Computed values

r2SCAN+rVV10 gives an N atom (in C7H13N2Zr; bonded to 2 H and Zr; donating an H bond to N) of the adsorbed product of the step N-Zr(C5H5)(NMe2)2* + NH3 → N-Zr(C5H5)(NH2)(NMe2)* + HNMe2 (earlier: ZrCp(NMe2)3 binds at N-H and loses NMe2 as HNMe2) on NH2/NH-terminated β-Si3N4(0001) with 6.0 NH2 nm⁻² and 6.0 NH nm⁻² (adsorbed at an areal density of 0.67/nm²) (remark: the product may have lower forms) a minimum N–H bond length of 1.01 Å, a longest N–H bond length of 1.02 Å, an interatomic distance between bonded N and Zr atoms of 2.04 Å, a hydrogen-bond distance from the donated H to the N acceptor of 2.09 Å and a Δz above the uppermost heavy atom of the adsorbate-free surface of 2.2 Å.